{"formula": "HgIn2Se3S", "sg": "P1", "xc": "r2SCAN+rVV10", "dNN(In–S) [Å]": 2.48, "dNN(Hg–S) [Å]": 2.58, "dNN(In–Se) [Å]": 2.59}
{"formula": "trigonal CsRbSn2Bi2", "sg": "P3m1, No. 156", "xc": "HSE06 hybrid DFT", "computed energy gap [eV]": 0.20}